Simulation summary

| Compound | Functional | Remark | Harmonic free energy of adsorption at 10 Pa (200 °C) [eV] | Harmonic free energy of adsorption at 10 Pa (300 °C) [eV] | Harmonic free energy of adsorption at 10 Pa (400 °C) [eV] |
|---|---|---|---|---|---|
| CO on Si-terminated RhSi(011) (MnP prototype, axes b < a < c) | r2SCAN+rVV10//rev-vdW-DF2 | the same calculation in rev-vdW-DF2 missed its lab check on binding energies | -0.14 | 0.09 | 0.33 |
| SiH3OC(CH3)(CHC(CH3)(O)) adsorbed on Si-terminated IrSi(011) (axes b < a < c) | r2SCAN+rVV10//rev-vdW-DF2 | the same calculation in rev-vdW-DF2 missed its lab check on binding energies; a lower, chelated state may have been missed | -0.72 | -0.41 | -0.10 |
| C2H4 adsorbed on Rh(211) | optB88-vdW//rev-vdW-DF2 | the same calculation in rev-vdW-DF2 missed its lab check on binding energies | -0.38 | -0.14 | 0.10 |
| H2 adsorbed on Ni-terminated δ-Ni2Si(100) (axes b < a < c) | optB88-vdW//rev-vdW-DF2 | the same calculation in rev-vdW-DF2 missed its lab check on binding energies | 0.47 | 0.66 | 0.85 |
| SiH2Cl2 adsorbate on Mo(111) | rev-vdW-DF2 | this method missed its lab check on binding energies; some starts fell apart, so it may be short-lived | -0.82 | -0.57 | -0.32 |
| RuI3* on Al-terminated RuAl(100) | rev-vdW-DF2 | this method missed its lab check on binding energies; some starts fell apart, so it may be short-lived | -4.26 | -3.97 | -3.68 |
| surface-bound PtF4 on PtSi (011) in the b < a < c axis setting, Si-terminated | r2SCAN+rVV10//rev-vdW-DF2 | the same calculation in rev-vdW-DF2 missed its lab check on binding energies | -4.88 | -4.62 | -4.36 |
| cyclo[CH(SiH3)CHCHCHCH] adsorbed on Si-terminated tetragonal MoSi2(112) | rev-vdW-DF2 | this method missed its lab check on binding energies | -0.28 | 0.01 | 0.29 |